[AMSET without the carriers' screening of phonons (r2SCAN's bands fitted to HSE06's, with spin-orbit coupling)] MgCdZn2O4 [I-42m]: AMSET-calculated electron mobility μe at 900 K = 23 cm²/Vs, peak n-type thermoelectric power factor S²σ at 900 K from AMSET = 3.3 μW/(cm K²), S (AMSET, ne = 10¹⁹ cm⁻³, T = 900 K) = -265 μV/K, maximum n-type thermoelectric figure of merit at 900 K for an assumed κL = 0.24, AMSET electron mobility along the second-best axis at 900 K = 22 cm²/Vs, 1/τ_POP (electrons, pure crystal, 900 K) = 237.9 per ps
[DFT-r2SCAN] orthorhombic In₃Zr₂Sc₃ [Immm, No. 71]: cell volume per atom = 23 Å³/atom
[r2SCAN+rVV10] Sc2ZrTe4 [C2/m], (001) surface: vacuum work function = 4.0 eV
[Meep, on r2SCAN with the gap of HSE06] orthorhombic CrPrSe₃ [Pnma, No. 62]: WGP extinction ratio at 365 nm = 23.6 dB, TM transmittance of the wire-grid polarizer at 365 nm = 68 %
[DFT-r2SCAN] cubic CdCa₃Te₄ [P4̄3m, No. 215]: density = 3.67 g/cm³, energy above the convex hull of competing phases = 237 meV/atom, E_coh per atom = 3.40 eV/atom
[isotropic Eliashberg theory in r2SCAN] orthorhombic AlTi₃O [Cmcm, No. 63]: Tc obtained from the isotropic Eliashberg equations with the r²SCAN functional = 0.4 K
[Boltzmann equation in the hybrid HSE06, with Sr's mass set to 137.3] SrCu2O2 [I41/amd], temperature: 300, mass of: Sr, mass: 137.3: HSE06 Boltzmann-transport mean phonon thermal conductivity at room temperature with mass substitution on one element = 1.92 W/(m·K), maximum directional κ_lat at room temperature from the phonon BTE with HSE06 force constants and an artificial mass for one element = 1.94 W/(m·K), smallest eigenvalue of κ_lat (HSE06, phonon BTE, T = 300 K, one element's mass altered) = 1.91 W/(m·K), HSE06 BTE anisotropy factor of κ_lat (max/min over directions) at room temperature with the mass of one atomic species changed = 1.02, average κL without isotope scattering at room temperature (HSE06 BTE, one element's mass modified) = 1.92 W/(m·K), average phonon linewidth-to-frequency ratio at room temperature from the HSE06 Boltzmann transport equation with the mass of one element altered = 7.58 %
[DFT-r2SCAN] RbY(TeO3)2 [Pnma], (102) surface: surface energy σ = 0.4 J m⁻²
[r2SCAN+rVV10] monoclinic Hg₃Cs₂I₈ [Cm, No. 8]: density = 5.39 g/cm³, energy above the convex hull of competing phases = -2 meV/atom, E_coh per atom = 1.99 eV/atom [lab value: density = 5.14 g/cm³ (single crystal)]
[r2SCAN+DMFT at 600 K with J = 0.6 eV and a fixed double counting] PrMn2Si2 [I4/mmm], j: 0.6, double counting: fixed, bands: r2scan, kelvin: 600: relative change in resistivity for a tenfold reduction in the assumed scattering rate = 5 %, paramagnetic PF (DMFT, 600 K) = 0.1 μW/(cm K²), paramagnetic DMFT electronic thermal conductivity at 600 K = 6.8 W/(m·K)
[r2SCAN, for the best-conducting or the mean polarisation] monoclinic Hf₈C₃N₂ [C2/m, No. 12] (remark: above a zero of ε1 at 1.40 eV that is too damped to count): lowest plasmon energy (best-conducting or mean polarization) = 20.92 eV
[DFT-r2SCAN] Mg2Pt2Ga [C2/c], (101) surface: surface energy σ = 1.1 J m⁻²
[Meep, on r2SCAN+rVV10] CuZn5 [P-62m]: WGP extinction ratio at 365 nm = 32.5 dB, TM transmittance of the wire-grid polarizer at 365 nm = 79 %
[DFT-r2SCAN] HgCd2S3 [Cmc21], (310) surface: surface energy σ = 0.3 J m⁻²
[DFT-HSE06] trigonal ordered Ge₀.₂₅Si₀.₇₅O₂ [P3₂21, No. 154]: calculated minimum direct energy gap = 6.99 eV, calculated electronic band gap Eg with SOC included = 6.94 eV, density = 2.97 g/cm³, energy above the convex hull of competing phases = 16 meV/atom
[r2SCAN+rVV10] InSbSe [Pm], (102) surface (remark: may be polar): surface energy σ = 0.3 J m⁻²